{"compound": "the gas-phase ion-pair formation e⁻ + Ir(Me-amd)(C2H4) → Ir(Me-amd)⁻ (rearranged) + C2H4⁺ + e⁻", "system": "Me-amd: N,N'-dimethylacetamidinato", "method": "PBE0-D3(BJ)//ωB97X-D3(BJ)", "remark": "not checked against measurements; includes a large, rough spin-orbit shift", "0 K thermochemical threshold energy [eV]": 12.15}
{"compound": "cyclo[CH₂CH₂CH₂CH₂CH₂CH] on Ru/Si-terminated RuSi(110) in the CsCl structure type", "method": "r2SCAN+rVV10//rev-vdW-DF2", "remark": "the same calculation in rev-vdW-DF2 missed its lab check", "formation energy ΔE_f with respect to gaseous CH₄ and H₂ [eV]": 4.54}
{"compound": "B20 CoSi", "space_group": "P213", "system": "Cd on Co's site", "method": "PBEsol", "remark": "not checked against measurements", "P_min, lowest principal value of the elastic dipole tensor P_ij (P > 0 for expansion) [eV]": 15.9, "second-largest principal component of the elastic dipole tensor (positive if the defect expands the lattice) [eV]": 15.9, "P_1 (elastic dipole principal values ordered P_1 ≥ P_2 ≥ P_3, positive for dilatation of the crystal) [eV]": 20.7}
{"compound": "Sr in place of Hf at the 180° domain wall on (100) in polar orthorhombic (Pca21) Hf0.5Zr0.5O2", "system": "with the tetragonal pattern reversed and the polar layers in register, cations ordered in planes that alternate along c, charge -2, defect at (0, 0, 0) of the non-polar parent's cell, one defect per 51 Å² of wall, wall moving with oxygen crossing the cation plane", "method": "PBEsol on r2SCAN+rVV10 geometries", "remark": "not checked against measurements; uncorrected for its images' field, which can attract the wall", "ΔE‡ of the domain-wall step through the defect, easier direction [eV]": 0.070, "activation energy of the single wall step that crosses the defect, taken in the harder direction [eV]": 0.293, "overall migration barrier of the domain wall past the defect in the easier direction [eV]": 0.424, "ΔE_barrier for the DW to pass the defect, overall, harder direction [eV]": 0.472}
{"compound": "La in place of Hf at the 180° domain wall on (100) in polar orthorhombic (Pca21) Hf0.5Zr0.5O2", "system": "with the tetragonal pattern kept and the polar layers in register, cations ordered in planes that alternate along c, charge -1, defect at (0, 0, 0) of the non-polar parent's cell, one defect per 51 Å² of wall, wall moving with oxygen staying in its cation tetrahedron", "method": "r2SCAN on r2SCAN+rVV10 geometries", "remark": "not checked against measurements; depends on the cell's width", "domain-wall propagation barrier in the absence of the defect, at equal wall area [eV]": 0.292}
{"compound": "gaseous Zn(allyl)Cl⁺", "system": "doublet, cation of: (allyl)chlorozinc", "method": "ωB97X-D3(BJ)", "Hirshfeld charge on Zn [e]": 0.68, "net Hirshfeld charge on the allyl ligand [e]": 0.51, "Hirshfeld charge on Cl [e]": -0.19, "spin population (Hirshfeld) of the zinc atom": 0.10, "Hirshfeld spin population on the allyl ligand": 0.89, "spin population (Hirshfeld) of the chlorine atom": 0.02}
{"compound": "gaseous CH2FO⁻", "system": "anion of: fluoromethoxy radical", "method": "ωB97M-V//ωB97X-D3(BJ)", "GS spin multiplicity": 1}
{"compound": "pristine molybdenum (110) substrate", "system": "surface Mo atom (bonded to H and 10 Mo, and to Si of the adsorbate; level with the adsorbate-free surface's top heavy atom; one of 2 alike) beside reacted SiH2 (split into SiH (on Mo) and H (on Mo)), surface concentration Γ = 0.89 nm⁻²", "method": "r2SCAN+rVV10", "remark": "other products may be lower", "Mo–H bond length [angstrom]": 1.93, "smallest bonded Mo–Mo distance [angstrom]": 2.68, "largest bond length d(Mo–Mo) [angstrom]": 3.30, "r(Mo_surf–Si_ads) [angstrom]": 2.49}